Simulation summary

* Cu(100) (clean surface), ordered monolayer of the carboxylic acid C12H24O2 (R-COOH → RCOO* + ½ H2, R = undecyl), areal density 3.94 nm⁻², 1-molecule supercell: r2SCAN+rVV10 on rev-vdW-DF2 geometries (remark: not checked against measurements) reaction energy per molecule relative to the uncoated surface and gas-phase molecules (negative = favorable) -2.09 eV, Φ_bare 4.66 eV
* pristine m-HfO₂(1̄11), ordered monolayer of the sulfonic acid C10H5F17O3S (R-SO3H → RSO3* + H*, R = 1H,1H,2H,2H-perfluorodecyl, H* on a surface anion), areal density 2.29 nm⁻², 1-molecule supercell: BEEF-vdW on rev-vdW-DF2 geometries (remark: not checked against measurements) reaction energy per molecule relative to the uncoated surface and gas-phase molecules (negative = favorable) -3.43 eV